DFT results

compound, case, method, Hirshfeld charge on the Si atom [e], Hirshfeld charge on each Cl atom [e], Hirshfeld charge on each I atom [e], Hirshfeld spin population on the Si atom, Hirshfeld spin population on each Cl atom, Hirshfeld spin population on each I atom
gaseous SiCl2I2⁻, "doublet, anion of: dichlorodiiodosilane", ωB97X-D3(BJ), 0.12, -0.22, -0.34, 0.37, 0.04, 0.28